PET-MAD-S 1.6 (machine-learned potential) gives O8SrTiV2 (P-3m1) an elastic constant C44 of 28.40 GPa, a Poisson's ratio (Hill) of 0.310, a longitudinal sound velocity vl (polycrystalline) of 5.934 km/s, a transverse elastic wave velocity in the polycrystal of 3.115 km/s and a Debye temperature from elastic constants of 424.3 K.
SevenNet-0 (machine-learned potential) predicts that NiRh2Zn4 (I4/mmm) has an elastic constant C44 of 65.16 GPa, a Poisson's ratio (Hill) of 0.369, a longitudinal sound velocity vl (polycrystalline) of 4.664 km/s, a transverse elastic wave velocity in the polycrystal of 2.125 km/s and a Debye temperature from elastic constants of 289.9 K.
HISS predicts that AlAuCuHf (F-43m) has an elastic constant C44 of 58.24 GPa, a Poisson's ratio (Hill) of 0.379, a longitudinal sound velocity vl (polycrystalline) of 4.160 km/s, a transverse elastic wave velocity in the polycrystal of 1.839 km/s and a Debye temperature from elastic constants of 243.3 K.
GGA-PBEsol predicts that ordered SnS0.375Se0.5Te0.125 (R3m) has an elastic constant C44 of 50.92 GPa, a Poisson's ratio (Hill) of 0.266, a longitudinal sound velocity vl (polycrystalline) of 4.048 km/s, a transverse elastic wave velocity in the polycrystal of 2.287 km/s and a Debye temperature from elastic constants of 256.2 K.